First-principles data

crystal	space group	method	remark	result
trigonal Y3ScC2Se2	P3m1, no. 156	r2SCAN meta-GGA	-	energy above hull 32 meV/atom; cohesive energy 5.96 eV/atom; density 5.30 g/cm³
triclinic C14H14CoN2O8	P-1, no. 2	r²SCAN+rVV10	-	bulk modulus 30 GPa
Ti4Pt2Zn5	P2/m	r2SCAN meta-GGA	-	volume 15.5 Å³ per atom
monoclinic Au3AlSn2	Pm, no. 6	r2SCAN meta-GGA	-	colour CIELAB (L*) 91; colour CIELAB (a*) 0.00; colour CIELAB (b*) 2; colour CIELAB (C*) 2
Y2PtSi2	C2/m	r2SCAN meta-GGA	metallic, and in good metals electrons carry most of the heat	bulk over shear modulus 1.72; longitudinal sound speed 5.25 km/s; transverse sound speed 3.00 km/s; mean sound speed 3.34 km/s; Debye temperature 366 K; minimum lattice thermal conductivity 0.85 W/(m K)
orthorhombic BaMnF5	P212121, no. 19	r²SCAN+U	-	site moments (Mn) 3.27 μB
Sc12ZnAl3	P4/mmm	r2SCAN meta-GGA	-	plasma frequency 2.27 eV; rms Fermi velocity 2.25 ×10⁵ m/s; resistivity times mean free path 25.3 ×10⁻¹⁶ Ω m²; lowest plasma frequency 2.08 eV; highest plasma frequency 2.36 eV; resistivity times mean free path along best axis 23.0 ×10⁻¹⁶ Ω m²
C11H10AgN3O3	P2/c	r²SCAN+rVV10 shifted to the HSE06 gap	-	onset of direct absorption at 1 per μm 4.01 eV; calculated onset above band gap 0.04 eV; onset of direct absorption at 10 per μm 4.08 eV; direct absorption at 589 nm 0.00 per μm; efficiency of an ideal solar cell 0.5 μm thick by direct absorption 0.0 %
orthorhombic TlEuBr3	Cmcm, no. 63	r²SCAN+rVV10	-	field gradient Vzz (Tl) 4.09 ×10²¹ V/m²; field gradient's asymmetry (Tl) 0.32; field gradient Vzz (Eu) 3.48 ×10²¹ V/m²; field gradient's asymmetry (Eu) 0.02; quadrupole coupling size (Eu) 76.1 MHz; highest NQR line (Eu) 22.8 MHz
monoclinic Ca3CeNp2P6	C2/m, no. 12	r2SCAN meta-GGA	-	volume 24.3 Å³ per atom
cubic Sc6Ga2C	Fm-3m, no. 225	r2SCAN meta-GGA	metallic, and in good metals electrons carry most of the heat	bulk over shear modulus 1.40; longitudinal sound speed 6.24 km/s; transverse sound speed 3.78 km/s; mean sound speed 4.17 km/s; Debye temperature 463 K; minimum lattice thermal conductivity 1.1 W/(m K)
orthorhombic ZrCo5P2	Immm, no. 71	r2SCAN meta-GGA	-	field gradient Vzz (Zr) 5.45 ×10²¹ V/m²; field gradient's asymmetry (Zr) 0.20; quadrupole coupling size (Zr) 23.2 MHz; highest NQR line (Zr) 6.91 MHz; field gradient Vzz (P) 2.89 ×10²¹ V/m²; field gradient's asymmetry (P) 0.59
orthorhombic CdBeSe2	Pna21, no. 33	r²SCAN shifted to the HSE06 gap	-	refractive index at long wavelengths 2.44; electronic permittivity 5.94; refractive index at 589 nm 2.58; birefringence at long wavelengths 0.056; birefringence at 589 nm 0.073; Abbe number 12
cubic CeCd3	Fm-3m, no. 225	r2SCAN meta-GGA	-	volume 24.3 Å³ per atom
triclinic MnIn(BO3)2	P-1, no. 2	r²SCAN+U	-	electron mass (at 8° from c) 3.7 m_e; electron mass (at 32° from a) 14 m_e
monoclinic LiMn3Al2O6(OH)6	C2/m, no. 12	r²SCAN+U+rVV10	-	mean Bader basin volume (Li) 2.8 Å³; mean Bader basin volume (Mn) 7.2 Å³; mean Bader basin volume (Al) 3.1 Å³; mean Bader basin volume (O) 13.8 Å³; mean Bader basin volume (H) 1.8 Å³
monoclinic SrPbCdO2Cl2	Cm, no. 8	r2SCAN meta-GGA	-	hole mass (at 7° from the normal to the bc plane) 1.2 m_e; hole mass (along b) 2.4 m_e; hole mass (at 7° from c) 3.8 m_e
Zr2W2C3	C2/m	r2SCAN meta-GGA	-	plasma frequency 4.20 eV; rms Fermi velocity 4.83 ×10⁵ m/s; resistivity times mean free path 14.4 ×10⁻¹⁶ Ω m²; lowest plasma frequency 3.83 eV; highest plasma frequency 4.65 eV; resistivity times mean free path along best axis 12.2 ×10⁻¹⁶ Ω m²
tetragonal RbK2AsO4	I-42m, no. 121	r2SCAN meta-GGA	-	hole mass (in the ab plane) 5.5 m_e
orthorhombic BaMgS2	Pmmn, no. 59	r²SCAN with spin–orbit coupling	-	valence spin splitting 0.00 meV; valence spin splitting coefficient α 0.00 eV Å; conduction spin splitting 0.00 meV; conduction spin splitting coefficient α 0.00 eV Å
hexagonal Hf3Ir3GaGe2	P-62m, no. 189	r2SCAN meta-GGA	-	states at the Fermi level 0.32 per eV per atom
tetragonal Ta5Ga2Sn	I4/mcm, no. 140	r2SCAN meta-GGA	-	permittivity at 633 nm (ε1) 3.7; permittivity at 633 nm (ε2) 18
orthorhombic ZrFe5Ga7	Imm2, no. 44	r2SCAN meta-GGA	-	plasma frequency 3.27 eV; rms Fermi velocity 3.63 ×10⁵ m/s; resistivity times mean free path 19.7 ×10⁻¹⁶ Ω m²; lowest plasma frequency 3.08 eV; highest plasma frequency 3.48 eV; resistivity times mean free path along best axis 17.8 ×10⁻¹⁶ Ω m²
Y4InGa3	Pmm2	r2SCAN meta-GGA	-	magnetic moment 0.12 μB per atom